First-principles data

When neutral antisite Al on the Ta sublattice in cubic TaAl7 (Fm-3m) (64-atom cell) is calculated with DFT-HSE06, the density of states within about 0.4 eV of the Fermi level is 0.465 states/eV per atom.